With vdW-DF3-opt1, we obtain for the ZnAu (001) surface in P213 (7.5 Å slab) a work function φ of 4.93 eV.
As measured, Fe (bcc, Im-3m) has a work function of 4.68 eV (single crystal, (001) face). With LDA, we obtain for the (001) surface of Fe in Fm-3m (3.4 Å film) a work function φ of 5.07 eV.
Calculations on a (110)-cut slab of AuPtFe2 (~8 Å thick) with LDA yield a work function φ of 5.27 eV.
Calculations on the (10-10) surface of Mg3RhCu2 in P-3m1 (7.6 Å film) with r2SCAN yield a work function φ of 3.81 eV.
Calculations on the Pd4Nb (100) surface in I4/m (12.5 Å slab) with HSE06 yield a work function φ of 4.24 eV.
With SOGGA, we obtain for the Al5Co6Ti (010) surface in Cmmm (6.0 Å slab) a work function φ of 4.89 eV.
Calculations on the Sc2As (101) surface in P4/nmm (13.9 Å slab) with r2SCAN+SOC yield a work function φ of 3.06 eV.
With HSE06, we obtain for the (311) surface of Pd3In in Pm-3m (3.6 Å film) a work function φ of 4.50 eV.